| compound | system | method | ¹³C isotropic hyperfine parameter a_iso [MHz] | ¹³C anisotropic hyperfine parameter b (A∥ = a + 2b) [MHz] | Voronoi spin population of the atom [electrons] |
|---|---|---|---|---|---|
| 4H-silicon carbide | (P_{Si}–Va_{C}) defect complex, 4H polytype, charge +2, spin 1/2, on the quasi-cubic site of C and the quasi-cubic site of Si, about C3v symmetry, nucleus: C with 4 Si at 1.87 to 1.89 Å, 4.34 Å from the atom with the most spin, mean of 6 alike | PBEsol on HSE06 geometries | 2.72 | 0.75 | 0.007 |